Crystal  Symmetry  Case  measured  Theory  Remark  Result
tetragonal Au2Ni2SbSn  I4mm  -  -  SOGGA11  -  D(E) averaged from about 0.2 eV below to about 0.2 eV above EF 0.731 states/eV per atom
Ca6InGaO2  Fm-3m  at 2 GPa  -  DFT (PBEsol)  -  D(E) averaged from about 0.2 eV below to about 0.2 eV above EF 0.743 states/eV per atom
TiCu2Al  Fm-3m  -0.8% biaxial strain in the (001) plane  -  HISS  -  D(E) averaged from about 0.2 eV below to about 0.2 eV above EF 0.312 states/eV per atom; Fermi velocity averaged over the Fermi surface 6.909 10⁵ m/s; strain energy Es 0.839 meV per atom; mean in-plane stress σ∥ (positive = tensile) -1.124 GPa
cubic AgAl4Ca  F-43m  -  -  hybrid DFT (HSE06)  doubtful  D(E) averaged from about 0.2 eV below to about 0.2 eV above EF 0.599 states/eV per atom
MoAs2  C2/m  -  -  revTPSS  -  D(E) averaged from about 0.2 eV below to about 0.2 eV above EF 0.354 states/eV per atom
ScZn3  P63/mmc  -  -  DFT (PBEsol)  -  D(E) averaged from about 0.2 eV below to about 0.2 eV above EF 0.474 states/eV per atom
Cr2GaB  P63/mmc  -  -  DFT (r2SCAN)  -  D(E) averaged from about 0.2 eV below to about 0.2 eV above EF 0.771 states/eV per atom
tetragonal Al3LaSc2  P4/mmm  -  -  DFT-LDA  -  D(E) averaged from about 0.2 eV below to about 0.2 eV above EF 0.508 states/eV per atom
rhombohedral Co3Si2  R-3m  -  -  DFT (r2SCAN)  -  D(E) averaged from about 0.2 eV below to about 0.2 eV above EF 0.611 states/eV per atom; near-EF spin polarization -57.73 %; maximum spin magnetic moment on a single atom 0.610 μB
trigonal MoS3SeV  P3m1  -  -  r2SCAN+D3(BJ)  -  D(E) averaged from about 0.2 eV below to about 0.2 eV above EF 0.207 states/eV per atom; near-EF spin polarization -66.88 %; maximum spin magnetic moment on a single atom 0.947 μB
tetragonal PdZr8  I4/mmm  -  -  DFT (PBEsol)  -  D(E) averaged from about 0.2 eV below to about 0.2 eV above EF 1.392 states/eV per atom; Hill shear modulus 24.30 GPa; Young's modulus (Voigt–Reuss–Hill average) 67.71 GPa; C11 125.5 GPa; C12 88.77 GPa; C13 99.15 GPa
YCoAl5  P4/mmm  +2% uniaxial strain along [100]  -  r2SCAN+rVV10  -  D(E) averaged from about 0.2 eV below to about 0.2 eV above EF 0.259 states/eV per atom; strain energy Es 4.069 meV per atom; longitudinal stress in uniaxial tension (+) or compression (−) 3.908 GPa
rhombohedral Ga2Na5  R-3m  on the lattice of Na5Sn2  -  DFT-LDA  -  D(E) averaged from about 0.2 eV below to about 0.2 eV above EF 0.486 states/eV per atom
1T-manganese diselenide  -  +2.25% biaxial strain in the (0001) plane, other dimensions held  unstrained MnSe2 (pyrite, Pa-3): ordered moment 5 μB (for Mn)  DFT (r2SCAN)  -  D(E) averaged from about 0.2 eV below to about 0.2 eV above EF 0.274 states/eV per atom; Fermi velocity averaged over the Fermi surface 4.445 10⁵ m/s; near-EF spin polarization 78.09 %; maximum spin magnetic moment on a single atom 3.509 μB
PtNiGeSi  Pmc21  -  -  DFT (r2SCAN)  -  D(E) averaged from about 0.2 eV below to about 0.2 eV above EF 0.248 states/eV per atom
trigonal Bi3SSb2  P-3m1  -  -  SCAN  -  D(E) averaged from about 0.2 eV below to about 0.2 eV above EF 0.578 states/eV per atom